DFT results

[DFT (PBE)] W₃S₄Se₂, 2D sheet: hole effective mass mh* harmonically averaged over directions = 0.443 m0